Simulation summary

formula & symmetry & theory & remark & energy of mixing ΔE$_{mix}$ (reference states: Ba$_{2}$Ti$_{2}$O$_{5}$ and Eu$_{2}$Ti$_{2}$O$_{5}$, both in space group P4/mmm) [meV atom⁻¹] \\
\hline
tetragonal Ba$_{3}$EuO$_{10}$Ti$_{4}$ & I4/mmm & HSEsol & doubtful: it includes the strain energy of another functional's geometry & 8.038 \\